DFT results

Q: What does DD-PBE0 on HSE06 geometries give for Cu at the Si position (CuSi) in 3C-silicon carbide (3C polytype, charge 0, spin 3/2, about Td symmetry, nucleus: Si with 4 C at 1.88 to 1.89 Å, 6.17 Å from the atom with the most spin, mean of 12 alike) (remark: the isotropic part lacks core polarization)?
A: The isotropic hyperfine constant a(²⁹Si) is -0.27 MHz and the silicon-29 dipolar hyperfine coupling constant (A∥ − A_iso)/2 is -0.29 MHz.

Task: estimate the DD-PBE0 on HSE06 geometries result for the S-Pt pair (SSi–PtSi) in diamond cubic silicon (charge +1, spin 1/2, about C1 symmetry, nucleus: Si with 1 Pt at 2.33 Å and 3 Si at 2.34 to 2.41 Å, 2.33 Å from the atom with the most spin) (remark: the isotropic part lacks core polarization).
Answer: isotropic hyperfine constant a(²⁹Si) -32.4 MHz and silicon-29 dipolar hyperfine coupling constant (A∥ − A_iso)/2 -7.02 MHz